Calculated properties

Q: What does LC-ωPBE-D3(BJ)/SMD//B3LYP-D4 with no outer waters give for [ReO₂F₃(H₂O)](aq) + HF(aq) = [ReO₂F₃(HF)](aq) + H₂O (remark: not checked against measurements, and ωB97M-V/SMD's mean absolute error on binding constants is 8.1 log units)?
A: The base-10 logarithm of the equilibrium constant at 25 °C is -8.3.

Q: What does PBE0-D3(BJ)/SMD//B3LYP-D4 with no outer waters give for [Si(OH)₄](aq) + C₄H₆O₆(aq) = [Si(C₄H₅O₆)(OH)₃](aq) + H₂O (ligand, in any protonation state: L-tartrate) (remark: not checked against measurements, and ωB97M-V/SMD's mean absolute error on binding constants is 8.1 log units)?
A: The base-10 logarithm of the equilibrium constant at 25 °C is -2.4.

Task: estimate the DLPNO-CCSD(T)/CBS//B3LYP-D4 plus ωB97M-V/SMD solvation with no outer waters and a literature proton hydration energy result for the aqueous equilibrium [MoO3Cl]⁻ + Cl⁻ + H2O + H⁺ ⇌ [MoO2Cl2(OH)(H2O)]⁻ (remark: not checked against measurements, and ωB97M-V/SMD's mean absolute error on binding constants is 8.1 log units).
Answer: base-10 logarithm of the equilibrium constant at 25 °C 2.1

Q: What does LC-ωPBE-D3(BJ)/SMD//B3LYP-D4 with no outer waters give for [Ta(C₂O₄)(OH)₃(H₂O)](aq) + C₂H₂O₄(aq) = [TaO(C₂HO₄)(C₂O₄)(H₂O)₂](aq) + H₂O (ligand, in any protonation state: oxalate) (remark: not checked against measurements, and ωB97M-V/SMD's mean absolute error on binding constants is 8.1 log units)?
A: The base-10 logarithm of the equilibrium constant at 25 °C is -3.6.